Simulation summary

With transition-state theory on RPBE//r2SCAN+rVV10, we obtain for the etch step (*Ge)SiBr3 + HCl(g) → *GeH + SiBr3Cl(g) (HCl breaking the last Si-Ge back bond) on hydrogen-terminated germanium (111) with one Ge-H bond per top-layer atom (simulation box with 1.25 nm² in-plane area) (remark: r2SCAN+rVV10 missed its lab check on barriers) a log10 of the rate of crossing the barrier in s⁻¹ (from the gas at 1 Torr, per free site, 25 °C) of -33.0, a log10 of the rate of crossing the barrier in s⁻¹ (from the gas at 1 Torr, per free site, 250 °C) of -17.6 and a log10 of the rate of crossing the barrier in s⁻¹ (from the gas at 1 Torr, per free site, 600 °C) of -9.3. With rev-vdW-DF2, we obtain for an ordered monolayer of the thiol C11H22S (R-SH → RS* + ½ H2, R = undec-10-enyl) on clean tantalum (110) surface (coverage 5.21 molecules nm⁻², 2 per surface cell) (remark: this kind of calculation missed its lab check) a monolayer thickness (from the uncoated surface's top atom to the molecules', not counting H) of 14.2 Å. Calculations on one adsorbed indium atom at a step with a triangular microfacet (B type) on the (111) surface of rhodium with DFT (PBEsol) yield a distance to the nearest Rh atom (at the step's foot) of 2.73 Å, a Bader charge (at the step's foot) of 0.49 e and a magnitude of its Hirshfeld spin moment (at the step's foot) of 0.00 μB. Calculations on BCl3 adsorbed on GaAs(110), with one OH on each top Ga and one H on each top As (coverage 0.74 per nm², reacted: split into BOHCl2 (with OH from the surface, unbound) and Cl (on Ga), 1 B-Cl bond opened) with RPBE-D3//r2SCAN+rVV10 (remark: not checked against measurements; the surface is metastable, as it has a lower form; other products may be lower) yield a reactive adsorption energy from the gas (negative if exothermic) of -2.13 eV.